Simulation summary

Calculations on K3SnOF5 (P21) with a fit to the RPA's screening (on r2SCAN's bands) yield an inverse range of the screening of 1.39 Å⁻¹.
Calculations on RePdP2 (C2/m) with r2SCAN+rVV10 yield a volume of 16 Å³/atom.
With r²SCAN, we obtain for orthorhombic Sr2ZnSiS5 (#61) a calculated band gap of 3.3 eV.
Calculations on orthorhombic Ca2Pd2O5 (#26) with r²SCAN yield a net moment of 0.0 μB/atom.
With r2SCAN, with a whole hole, we obtain for Hf6CrMn3Ga2N2 (R-3m) (element: N, hole: whole) a cross-section at the first peak of the N K edge with a whole hole of 1.837 Mb.
With r2SCAN+rVV10, we obtain for monoclinic ScTiSbO6 (#4) a density of 5.11 g/cm³, an energy above competing phases of 5 meV/atom and a cohesive energy of 6.09 eV/atom.
Calculations on MoCoPt2 (I4/mmm) with r²SCAN yield a volume of 14 Å³/atom.
Calculations on cubic HfOSe (#198) with r2SCAN+rVV10 yield an energy of formation of -2.7 eV/atom.
Calculations on monoclinic Y3CuO5 (#11) with r²SCAN yield a density of 5.30 g/cm³ and an energy above competing phases of 57 meV/atom.
Calculations on hexagonal YTi3Mo2Fe12 (#189) with r²SCAN yield a density of 7.34 g/cm³, an energy above competing phases of 106 meV/atom, a cohesive energy of 4.75 eV/atom and a states at Fermi level of 0.63 per eV per atom.
With r2SCAN+rVV10, we obtain for the (010) face of orthorhombic ZrSiTe4 (#36) an ionization energy of 4.9 eV.
With HSE06, we obtain for BeWMoN4 (R3m) a calculated band gap of 0.7 eV.
With r²SCAN, we obtain for tetragonal SrLaCuN2 (#107) an energy of formation of -1.0 eV/atom.
Calculations on tetragonal LiFeSi2O6 (#122) with r2SCAN+U yield a calculated band gap of 3.5 eV.
With r2SCAN+rVV10, we obtain for monoclinic FeSc2TaS6 (#12) a calculated least direct gap of 0.23 eV.
With r²SCAN, we obtain for monoclinic MgCdSi (#11) a density of 4.31 g/cm³, an energy above competing phases of 66 meV/atom, a cohesive energy of 2.52 eV/atom and a states at Fermi level of 0.14 per eV per atom.
With r²SCAN, we obtain for tetragonal NiPt5Sb (#123) a net moment of 0.0 μB/atom.
Calculations on BiCo2GaO5 (Pca21) with HSE06+D3 yield a calculated band gap of 2.5 eV.
With r²SCAN, we obtain for Li2RuNbO6 (P2/c) a largest atomic moment of 1.46 μB, a magnetisation of 0.00 T and a lead of parallel spins over the best other order of -85 meV per magnetic atom.
With r2SCAN+rVV10, we obtain for triclinic Ti4Te5 (#2) (remark: the magnetic order is undecided) a net moment of 0.4 μB/atom.
Calculations on orthorhombic FeS (#69) with r²SCAN yield a shear modulus of 18 GPa and a Young's modulus of 48 GPa.
Calculations on Rh5Sn3 (Pbam) with r²SCAN yield a net moment of 0.0 μB/atom.
With PBEsol, we obtain for the (100) face of monoclinic PrH3 (#12) a surface energy of 0.9 J/m2.
Calculations on NbCo3P2 (P21/m) with r2SCAN+rVV10 (remark: the magnetic order is undecided) yield a net moment of 0.3 μB/atom.